DFT results

With PET-OMat-S (machine-learned potential), we obtain for Li2O [P42/mnm] (-3.6% biaxial strain in the (110) plane) an E(ε) − E(0) of 16.75 meV per atom and a mean in-plane stress σ∥ (positive = tensile) of -8.366 GPa.
Calculations on AgHg₂BSe₄ [I-4] (biaxial ε∥ = -0.8%, (001) plane) with optPBE-vdW yield an E(ε) − E(0) of 0.501 meV per atom and a mean in-plane stress σ∥ (positive = tensile) of -0.382 GPa.
With PET-OMat-S (machine-learned potential), we obtain for GaAl₂P₂Sb [I-4m2] (biaxial ε∥ = +2%, (001) plane) an E(ε) − E(0) of 5.633 meV per atom and a mean in-plane stress σ∥ (positive = tensile) of 1.867 GPa.
With r²SCAN, we obtain for ZnSiPSb [Cc] (biaxial ε∥ = +0.75%, (001) plane) an E(ε) − E(0) of 0.898 meV per atom and a mean in-plane stress σ∥ (positive = tensile) of 0.832 GPa.